Computed values

LDA gives HfNi3Si2Ge2 [Pm] (at 3 GPa) an average DOS within approximately ±0.2 eV of the Fermi level of 0.425 states/eV per atom.
PBEsol predicts that Ni3Si (trinickel silicide) [Pm-3m] (remark: doubtful) has an average DOS within approximately ±0.2 eV of the Fermi level of 0.448 states/eV per atom.
PBEsol gives IrPt [Pm-3m] an average DOS within approximately ±0.2 eV of the Fermi level of 1.485 states/eV per atom.
PBEsol gives CaCoNiP2 [I-4m2] (+2.4% [001] uniaxial strain) an average DOS within approximately ±0.2 eV of the Fermi level of 0.714 states/eV per atom, a spin polarization ratio near the Fermi energy of -30.96 %, a highest spin moment of any atom of 0.574 μ_B, an E_strain of 3.769 meV atom⁻¹ and a longitudinal stress in uniaxial tension (+) or compression (−) of 3.608 GPa.
PBE predicts that TaWCo6 [P-6m2] has an average DOS within approximately ±0.2 eV of the Fermi level of 0.951 states/eV per atom.
r2SCAN predicts that SiSn [P3m1] has an average DOS within approximately ±0.2 eV of the Fermi level of 0.122 states/eV per atom.
PBE predicts that RhPd [P4/mmm] has an average DOS within approximately ±0.2 eV of the Fermi level of 1.893 states/eV per atom and a mean Fermi speed of 3.408 10⁵ m/s.
PBE gives CoCuGa2 [Pmn21] an average DOS within approximately ±0.2 eV of the Fermi level of 0.514 states/eV per atom.
RPBE predicts that MgCu2 [Fd-3m] (at 5 GPa) has an average DOS within approximately ±0.2 eV of the Fermi level of 0.406 states/eV per atom.
r2SCAN gives IrCo3 [R-3m] an average DOS within approximately ±0.2 eV of the Fermi level of 0.900 states/eV per atom, a mean Fermi speed of 3.865 10⁵ m/s, a spin polarization ratio near the Fermi energy of -65.27 % and a highest spin moment of any atom of 2.013 μ_B.
PBEsol gives WMo [Cmmm] an average DOS within approximately ±0.2 eV of the Fermi level of 0.545 states/eV per atom and a mean Fermi speed of 7.664 10⁵ m/s.
PBE predicts that BaSrHgAs2 [P3m1] (remark: doubtful) has an average DOS within approximately ±0.2 eV of the Fermi level of 0.100 states/eV per atom.
SCAN gives Hf3C2 [P63/mmc] an average DOS within approximately ±0.2 eV of the Fermi level of 0.238 states/eV per atom.
rev-vdW-DF2 predicts that Hf2VTaSi4 [Pmmm] has an average DOS within approximately ±0.2 eV of the Fermi level of 0.520 states/eV per atom.
r2SCAN+rVV10 gives Pb2BiNbO6 [P4/mmm] an average DOS within approximately ±0.2 eV of the Fermi level of 0.209 states/eV per atom.
PW91 gives TaHf2NbC4 [Pmmm] an average DOS within approximately ±0.2 eV of the Fermi level of 0.391 states/eV per atom.
SCAN predicts that bcc niobium has an average DOS within approximately ±0.2 eV of the Fermi level of 1.497 states/eV per atom and a mean Fermi speed of 5.708 10⁵ m/s.
PW91 gives Pt4SiGe3 [Pm] (+1% biaxial (010) strain at constant perpendicular cell length) an average DOS within approximately ±0.2 eV of the Fermi level of 0.251 states/eV per atom.
r2SCAN predicts that bcc iron [Im-3m] has an average DOS within approximately ±0.2 eV of the Fermi level of 0.751 states/eV per atom, a mean Fermi speed of 4.435 10⁵ m/s, a spin polarization ratio near the Fermi energy of -67.49 % and a highest spin moment of any atom of 2.715 μ_B. In experiments on Fe (Im-3m), the ordered moment is 2.2 μB (bcc, for Fe, 0 K, neutron diffraction).
PBE predicts that InGaAsSb [P3m1] ((0001) in-plane biaxial strain of -1.2%) has an average DOS within approximately ±0.2 eV of the Fermi level of 0.125 states/eV per atom, an E_strain of 2.655 meV atom⁻¹ and an average in-plane stress (tensile positive) of -1.148 GPa.
optB88-vdW gives CoNiAl2 [P21] (at 9 GPa) an average DOS within approximately ±0.2 eV of the Fermi level of 0.716 states/eV per atom.
LDA predicts that AgLi5AlSn [R3m] (-2.4% [0001] uniaxial strain) has an average DOS within approximately ±0.2 eV of the Fermi level of 0.324 states/eV per atom.
PBE predicts that K2ReF4Cl2 [P4/mmm] (at 1.5 GPa) (remark: doubtful) has an average DOS within approximately ±0.2 eV of the Fermi level of 0.413 states/eV per atom.
PBEsol gives TaNbC2 [R-3m] an average DOS within approximately ±0.2 eV of the Fermi level of 0.335 states/eV per atom and a mean Fermi speed of 7.540 10⁵ m/s.
rSCAN predicts that B2 AuZn [Pm-3m] has an average DOS within approximately ±0.2 eV of the Fermi level of 0.226 states/eV per atom and a mean Fermi speed of 15.30 10⁵ m/s.
LDA predicts that MoTaS4 [P-6m2] (with the lattice vectors of MoReS4) has an average DOS within approximately ±0.2 eV of the Fermi level of 0.391 states/eV per atom.
PBE predicts that Ru2Rh [Immm] has an average DOS within approximately ±0.2 eV of the Fermi level of 1.121 states/eV per atom, a mean Fermi speed of 4.728 10⁵ m/s, an orientationally averaged unscreened plasma frequency of 8.041 eV and a product of resistivity and electron mean free path, averaged over directions of 4.773 10⁻¹⁶ Ω m².
LDA predicts that CrSe2 (chromium diselenide) [P-3m1] ((0001) in-plane biaxial strain of +0.75%) has an average DOS within approximately ±0.2 eV of the Fermi level of 0.636 states/eV per atom, a mean Fermi speed of 3.306 10⁵ m/s, a spin polarization ratio near the Fermi energy of 75.82 %, a highest spin moment of any atom of 2.301 μ_B, an E_strain of 0.843 meV atom⁻¹ and an average in-plane stress (tensile positive) of 1.026 GPa.
PBEsol predicts that famatinite Cu3SbS4 [I-42m] has an average DOS within approximately ±0.2 eV of the Fermi level of 0.252 states/eV per atom.
AM05 predicts that CoNiGeSi [Pmm2] ((010) in-plane biaxial strain of +2.4%) has an average DOS within approximately ±0.2 eV of the Fermi level of 0.570 states/eV per atom, a mean Fermi speed of 2.925 10⁵ m/s, an E_strain of 7.073 meV atom⁻¹ and an average in-plane stress (tensile positive) of 3.339 GPa.
PBE gives Co3NiAl4 [R3] an average DOS within approximately ±0.2 eV of the Fermi level of 0.763 states/eV per atom.
PBE predicts that AgInSe2 (silver indium selenide) [P4/mmm] has an average DOS within approximately ±0.2 eV of the Fermi level of 0.417 states/eV per atom.